HSE run on Ta7BaO9 [No. 123] finished: DOS within ~0.4 eV of EF = 0.138 states/eV per atom
HSE06+D3 run on CH7P7O4 [No. 7] finished: mass per unit volume = 1.772 g/cm^3, mean nearest-neighbour distance = 1.480 Å, lattice parameter a = 3.755 Å, cell parameter along the b axis = 8.735 Å, unit-cell parameter c = 17.29 Å, β angle of the conventional unit cell = 97.52 degrees